First-principles data

Crystal  Space group  Functional  V/N [Å3/atom]
AuSbSe2  R-3m  hybrid DFT (HSE06)  30.5